Relaxed structures from a DFT study of these cases:
- perovskite BaTiO3 with 2 Nd for Ba and 2 Al for Ti in 8 formula units; one quasi-random cell, stress-free
- perovskite NdAlO3; stress-free

They can include metastable forms, forms that only their symmetry keeps from distorting, and reference structures, such as a clean host or a free molecule. Many lattices were held, and may come from another functional. Learned potentials proposed many of the starting structures, and made any amorphous part.

A crystal, started in the perovskite structure (AlBa3NdTi3O12), relaxed in PBEsol with the lattice free:
{"group": "Cm", "cell": {"a": 11.128, "b": 11.109, "c": 3.916, "beta": 90.03}, "sites": [["Al", "2a", 0.2505, 0.5, 0.5095], ["Ba", "2a", 0.0029, 0.5, 0.0096], ["Ba", "4b", 0.2488, 0.2527, 0.0096], ["Nd", "2a", 0.4801, 0.5, 0.0136], ["O", "2a", 0.2496, 0, 0.0047], ["O", "2a", 0.2612, 0.5, 0.009], ["O", "4b", 0.0007, 0.236, 0.0074], ["O", "4b", 0.1226, 0.1191, 0.5047], ["O", "4b", 0.126, 0.3733, 0.509], ["O", "4b", 0.3766, 0.1292, 0.507], ["O", "4b", 0.3826, 0.3844, 0.5084], ["Ti", "2a", 0.241, 0, 0.5153], ["Ti", "4b", 0.4984, 0.2481, 0.5106]]}

A crystal, started in the perovskite structure (AlBa3NdTi3O12), relaxed in r2SCAN+rVV10 with the lattice free:
{"group": "Cm", "cell": {"a": 11.144, "b": 11.135, "c": 3.929, "beta": 90.02}, "sites": [["Al", "2a", 0.2511, 0.5, 0.5095], ["Ba", "2a", 0.0034, 0.5, 0.0097], ["Ba", "4b", 0.249, 0.2531, 0.0097], ["Nd", "2a", 0.4816, 0.5, 0.0134], ["O", "2a", 0.2476, 0, 0.0037], ["O", "2a", 0.2613, 0.5, 0.0089], ["O", "4b", 0.0006, 0.2368, 0.0072], ["O", "4b", 0.122, 0.1187, 0.5046], ["O", "4b", 0.1263, 0.3736, 0.509], ["O", "4b", 0.3765, 0.129, 0.507], ["O", "4b", 0.3823, 0.3842, 0.5083], ["Ti", "2a", 0.2411, 0, 0.5168], ["Ti", "4b", 0.4985, 0.2479, 0.5108]]}

A crystal, started in the perovskite structure (AlBa3NdTi3O12), relaxed in LDA with the lattice free:
{"group": "Cm", "cell": {"a": 11.018, "b": 11.002, "c": 3.887, "beta": 90.0}, "sites": [["Al", "2a", 0.249, 0, 0.4909], ["Ba", "2a", 0.4966, 0, 0.9909], ["Ba", "4b", 0.2506, 0.2471, 0.9909], ["Nd", "2a", 0.017, 0, 0.9893], ["O", "2a", 0.2384, 0, 0.9911], ["O", "2a", 0.2524, 0.5, 0.9928], ["O", "4b", 0.1177, 0.1159, 0.4914], ["O", "4b", 0.1244, 0.3718, 0.492], ["O", "4b", 0.3739, 0.1264, 0.4911], ["O", "4b", 0.3785, 0.3809, 0.493], ["O", "4b", 0.4994, 0.2633, 0.9917], ["Ti", "2a", 0.2564, 0.5, 0.4885], ["Ti", "4b", 0.0007, 0.251, 0.4905]]}
